Simulation summary

At the HSE06 level, a neutral V-on-Mo antisite in VMoMn4 in F-43m (24-atom cell, from the pure elements) (remark: doubtful: it includes the strain energy of another functional's geometry) shows an energy of formation of -0.3 eV.

According to r2SCAN, Mn substituting for Co (next to 4 Sc and 4 Zr) in Sc2ZrCo3 in P-3m1 (1 in 18) has a near-Fermi-level density of states (DOS, window half-width ≈ 0.4 eV) of 0.425 states/eV per atom, a spin polarisation near the Fermi level of 31.50 %, a total spin magnetic moment of the cell of 12 μ_B and a largest atomic spin magnetic moment of 3.773 μ_B.

According to r2SCAN+SOC, the neutral Si vacancy (VSi) (next to 4 Si, 2 Ta and 2 Ti) in ZrTiTa2Si8 in Amm2, #38 (36-atom cell) has a near-Fermi-level density of states (DOS, window half-width ≈ 0.4 eV) of 0.331 states/eV per atom.

According to PET-MAD-S 1.6 (machine-learned potential), BaAgGaGe2 in I-4m2 has a C44 of 33.88 GPa, a Poisson's ratio (Hill) of 0.300, an isotropic aggregate VP of 3.643 km s⁻¹, a S-wave velocity of the polycrystalline material of 1.947 km s⁻¹ and a θD^el of 228.4 K.